{"compound": "amorphous InGaZnO4 with a low mass density of 4.75 g cm⁻³", "system": "Zn atom (bonded to 4 O; 3.37 Å from the defect) at interstitial H (charge +1; as a hydroxyl; nearest metals In at 2.5 Å, In at 2.6 Å, In at 2.7 Å, Zn at 2.9 Å and Ga at 3.2 Å)", "method": "r2SCAN", "remark": "such values missed their lab check; a learned potential made the glass", "quadrupole coupling C_Q of ⁶⁷Zn [MHz]": 27.1, "field-gradient asymmetry η": 0.46}
{"compound": "non-crystalline In–Ga–Zn oxide with [In]:[Ga]:[Zn] = 1:1:2", "system": "Zn atom (bonded to 4 O at 1.91 to 2.06 Å), defect-free, quenched sample 1", "method": "HSE06 on r²SCAN geometries", "remark": "such values missed their lab check; a learned potential made the glass", "quadrupole coupling C_Q of ⁶⁷Zn [MHz]": 22.2}
{"compound": "non-crystalline In-Zn oxide of metal composition In:Zn = 1:3", "system": "Zn atom (bonded to 4 O at 1.95 to 2.02 Å), defect-free, quenched sample 3", "method": "r²SCAN with semicore states", "remark": "such values missed their lab check; a learned potential made the glass", "quadrupole coupling C_Q of ⁶⁷Zn [MHz]": -13.5}
{"compound": "non-crystalline In–Ga–Zn oxide with [In]:[Ga]:[Zn] = 1:3:2", "system": "Zn atom (bonded to 4 O; to 5 O without the defect; 2.31 Å from the defect) at an O vacancy holding two H (charge +2; as one H on metal and a hydroxyl; the missing O was bonded to 1 In, 1 Ga and 2 Zn; nearest metals Ga at 1.7 Å, Zn at 2.1 Å, Zn at 2.3 Å, In at 2.8 Å and Ga at 3.5 Å)", "method": "HSE06 on r²SCAN geometries", "remark": "such values missed their lab check; a learned potential made the glass", "quadrupole coupling C_Q of ⁶⁷Zn [MHz]": 26.7}
{"compound": "amorphous In-Zn oxide (In:Zn = 1:1)", "system": "Zn atom (with a share of the trapped electrons; neighbours O at 1.98, 2.06 and 2.10 Å; nearest metal Zn at 2.62 Å; 4.12 Å from the defect) at interstitial H (charge -1; as a hydroxyl; nearest metals Zn at 2.0 Å, In at 2.4 Å, In at 2.7 Å, In at 2.7 Å and In at 3.0 Å)", "method": "HSE06 on r²SCAN geometries", "remark": "such values missed their lab check; a learned potential made the glass; metals trap two of the electrons, and in HSE06 such forms are almost never as stable as charge +1", "quadrupole coupling C_Q of ⁶⁷Zn [MHz]": -19.6, "field-gradient asymmetry η": 0.17}
{"compound": "non-crystalline In–Ga–Zn oxide with [In]:[Ga]:[Zn] = 3:2:1", "system": "Zn atom (bonded to 5 O at 1.93 to 2.21 Å), defect-free, quenched sample 1", "method": "HSE06 on r²SCAN geometries", "remark": "such values missed their lab check; a learned potential made the glass", "quadrupole coupling C_Q of ⁶⁷Zn [MHz]": -17.3}
{"compound": "amorphous In-Ga-Zn oxide (In:Ga:Zn = 1:1:4)", "system": "Zn atom (bonded to 4 O; 3.74 Å from the defect) at an O vacancy holding one H (charge -1; as H on metal; the missing O was bonded to 1 Ga and 2 Zn; nearest metals Zn at 1.6 Å, Zn at 1.7 Å, Zn at 2.1 Å, Zn at 2.2 Å and Zn at 3.3 Å)", "method": "HSE06 on r²SCAN geometries", "remark": "such values missed their lab check; a learned potential made the glass; it may ionize in a larger cell; metals trap two of the electrons, and in HSE06 such forms are almost never as stable as charge +1; includes a lasting rearrangement of the glass", "quadrupole coupling C_Q of ⁶⁷Zn [MHz]": -22.9}
{"compound": "amorphous In-Ga-Zn oxide (In:Ga:Zn = 1:3:6)", "system": "Zn atom (bonded to 4 O; 3.00 Å from the defect) at interstitial H (charge -1; as a hydroxyl; nearest metals Zn at 2.5 Å, Zn at 2.5 Å, Zn at 2.6 Å, Zn at 2.8 Å and Zn at 3.0 Å)", "method": "LAK on r²SCAN geometries", "remark": "such values missed their lab check; a learned potential made the glass; it may ionize in a larger cell; metals trap two of the electrons, and in HSE06 such forms are almost never as stable as charge +1", "quadrupole coupling C_Q of ⁶⁷Zn [MHz]": -16.9}
{"compound": "non-crystalline In–Ga–Zn oxide with [In]:[Ga]:[Zn] = 5:1:3", "system": "Zn atom (bonded to 4 O; 2.74 Å from the defect) at an O vacancy (charge 0; the missing O was bonded to 2 In and 2 Zn; nearest metals Zn at 1.7 Å, Zn at 1.8 Å, In at 2.4 Å, In at 2.7 Å and Zn at 2.7 Å)", "method": "HSE06 on r²SCAN geometries", "remark": "such values missed their lab check; a learned potential made the glass", "quadrupole coupling C_Q of ⁶⁷Zn [MHz]": 24.8}
{"compound": "non-crystalline In–Ga–Zn oxide with [In]:[Ga]:[Zn] = 5:1:6", "system": "Zn atom (neighbours O at 1.90, 1.93 and 1.93 Å; H at 1.71 Å; nearest metal In at 2.95 Å; 1.71 Å from the defect) at an O vacancy holding one H (charge -1; as H on metal; the missing O was bonded to 2 In and 2 Zn; nearest metals Zn at 1.9 Å, In at 2.1 Å, In at 2.1 Å, Zn at 2.5 Å and In at 3.2 Å)", "method": "HSE06 on r²SCAN geometries", "remark": "such values missed their lab check; a learned potential made the glass; it may ionize in a larger cell; metals trap two of the electrons, and in HSE06 such forms are almost never as stable as charge +1", "quadrupole coupling C_Q of ⁶⁷Zn [MHz]": 20.0, "field-gradient asymmetry η": 0.75}
{"compound": "non-crystalline In–Ga–Zn oxide with [In]:[Ga]:[Zn] = 4:2:3", "system": "Zn atom (neighbours O at 1.85, 1.87 and 1.91 Å; nearest metal In at 3.01 Å; 2.28 Å from the defect) at an O vacancy (charge +2; the missing O was bonded to 1 In, 1 Ga and 2 Zn; nearest metals Zn at 2.3 Å, Zn at 2.3 Å, Ga at 2.9 Å, Ga at 3.2 Å and In at 3.7 Å)", "method": "r2SCAN", "remark": "such values missed their lab check; a learned potential made the glass; includes a lasting rearrangement of the glass", "quadrupole coupling C_Q of ⁶⁷Zn [MHz]": 59.6, "field-gradient asymmetry η": 0.21}
{"compound": "non-crystalline In-Zn oxide of metal composition In:Zn = 2:1", "system": "Zn atom (bonded to 4 O; 2.94 Å from the defect) at an O vacancy holding one H (charge -1; as H on metal; the missing O was bonded to 3 In and 1 Zn; nearest metals Zn at 1.8 Å, In at 1.8 Å, In at 2.2 Å, Zn at 2.9 Å and In at 3.2 Å)", "method": "HSE06 on r²SCAN geometries", "remark": "such values missed their lab check; a learned potential made the glass; it may ionize in a larger cell; metals trap two of the electrons, and in HSE06 such forms are almost never as stable as charge +1", "quadrupole coupling C_Q of ⁶⁷Zn [MHz]": 22.0}
{"compound": "non-crystalline In–Ga–Zn oxide with [In]:[Ga]:[Zn] = 2:1:2", "system": "Zn atom (bonded to 4 O; 3.69 Å from the defect) at an O vacancy holding one H (charge +1; as H on metal; the missing O was bonded to 2 Ga and 1 Zn; nearest metals Ga at 1.8 Å, Zn at 2.1 Å, Ga at 2.3 Å, Zn at 2.9 Å and In at 3.2 Å)", "method": "r2SCAN", "remark": "such values missed their lab check; a learned potential made the glass", "quadrupole coupling C_Q of ⁶⁷Zn [MHz]": -21.0, "field-gradient asymmetry η": 0.73}
{"compound": "non-crystalline In–Ga–Zn oxide with [In]:[Ga]:[Zn] = 2:1:1", "system": "Zn atom (bonded to 4 O; 3.60 Å from the defect) at an O vacancy holding one H (charge +1; as H on metal; the missing O was bonded to 3 In and 1 Zn; nearest metals Zn at 1.9 Å, In at 2.2 Å, In at 2.4 Å, In at 2.6 Å and In at 3.5 Å)", "method": "LAK on r²SCAN geometries", "remark": "such values missed their lab check; a learned potential made the glass", "quadrupole coupling C_Q of ⁶⁷Zn [MHz]": 24.5}
{"compound": "non-crystalline In–Ga–Zn oxide with [In]:[Ga]:[Zn] = 10:1:1", "system": "Zn atom (bonded to 4 O at 1.90 to 2.01 Å), defect-free, quenched sample 1", "method": "r2SCAN", "remark": "such values missed their lab check; a learned potential made the glass; the sign means little, as η is near 1", "quadrupole coupling C_Q of ⁶⁷Zn [MHz]": 17.9, "field-gradient asymmetry η": 0.99}
{"compound": "non-crystalline In–Ga–Zn oxide with [In]:[Ga]:[Zn] = 2:1:3", "system": "Zn atom (bonded to 4 O; 3.28 Å from the defect) at interstitial H (charge -1; as a hydroxyl; nearest metals In at 2.5 Å, Zn at 2.7 Å, In at 2.8 Å, In at 2.8 Å and In at 3.1 Å)", "method": "HSE06 on r²SCAN geometries", "remark": "such values missed their lab check; a learned potential made the glass; it may ionize in a larger cell; metals trap two of the electrons, and in HSE06 such forms are almost never as stable as charge +1; includes a lasting rearrangement of the glass", "quadrupole coupling C_Q of ⁶⁷Zn [MHz]": -22.6}